[ωB97M-V//PBE0-D3(BJ)] gas-phase reaction AlH2(tBu) → AlH3 + Me2C=CH2 (remark: this method missed its lab check): ΔH‡ (298 K), one step = 117.0 kJ mol⁻¹, Gibbs free energy of activation at 298 K and 1 bar (one step) = 123 kJ mol⁻¹, Gibbs free energy of activation at 500 K and 1 bar (one step) = 126 kJ mol⁻¹, Gibbs free energy of activation at 700 K and 1 bar (one step) = 128 kJ mol⁻¹
[optB88-vdW//r2SCAN+rVV10] a-HfO2 with an OH site density of 6.7 sites/nm², reaction O-H* + Hf(MeCp)2Me(OMe) → O-Hf(MeCp)2(OMe)* + CH4 (Hf(MeCp)2Me(OMe) = methoxo(methyl)bis(methylcyclopentadienyl)hafnium) at a full inhibitor layer of trimethoxy(propyl)silane (bound by Si(nPr)(OMe)3 + H* → SiC5H13O2* + CH4O; 2.5 per nm²), less one molecule per cell,, 1.19 nm² supercell (remark: not checked against measurements; a spectator ligand has slipped on or left its metal; one patch of a glass that a learned potential made): saddle-point energy relative to the isolated reactants = 0.56 eV, barrier height measured from the adsorbed state = 1.94 eV, TS energy on the inhibited surface relative to that on the uninhibited surface, each at its best site = 1.21 eV
[HSE06-D3(BJ)//r2SCAN+rVV10] amorphous TiO2 with 4.1 OH per nm², reaction MoCl5 → MoCl4* + Cl* at a full inhibitor layer of aniline (bound by aniline + OH* → C6H6N* + H2O; 2.7 per nm²), 1.46 nm² cell (remark: not checked against measurements; its electronic state is in doubt; one patch of a glass that a learned potential made): saddle-point energy relative to the isolated reactants = -1.13 eV, barrier height measured from the adsorbed state = 0.56 eV, TS energy on the inhibited surface relative to that on the uninhibited surface, each at its best site = 0.44 eV
[scalar-relativistic r2SCAN] isolated neutral Ca–Au atom pair, lowest electronic state found, unrestricted calculation: number of unpaired electrons (n_α − n_β) at r = 0.7 Å = 1, number of unpaired electrons (n_α − n_β) at r = 0.8 Å = 1, number of unpaired electrons (n_α − n_β) at r = 0.9 Å = 1, number of unpaired electrons (n_α − n_β) at r = 1 Å = 1, number of unpaired electrons (n_α − n_β) at r = 1.1 Å = 1, number of unpaired electrons (n_α − n_β) at r = 1.2 Å = 1